DFT results

Ti2ZrS3Se3 [P3m1], +4.5% uniaxial strain along [1-100], other dimensions held; rev-vdW-DF2 (remark: doubtful); density of states within about 0.2 eV of the Fermi level 0.194 states/eV per atom
2H-Au; r2SCAN meta-GGA; density of states within about 0.2 eV of the Fermi level 0.286 states/eV per atom; mean Fermi velocity 13.85 10⁵ m/s
PdCo3 [P-6m2]; RPBE; density of states within about 0.2 eV of the Fermi level 1.009 states/eV per atom; mean Fermi velocity 2.910 10⁵ m/s; spin polarisation near the Fermi level -69.67 %; largest spin moment on one atom 1.852 μB
TiTaNb2Co4 [Amm2], +1.6% uniaxial strain along [001], other dimensions held; DFT (PBE); density of states within about 0.2 eV of the Fermi level 0.948 states/eV per atom